First-principles data

Formula, Space group, Method, Remark, Highest optical phonon frequency at Γ [cm-1], measured
α-GeTe, R3m, r2SCAN meta-GGA, without LO-TO splitting, 155, "highest zone-centre phonon 122 cm⁻¹ (rhombohedral, A1 mode, Raman)"
cubic MgZnAl4O8, #216, DFT (PBE), without LO-TO splitting, 737, -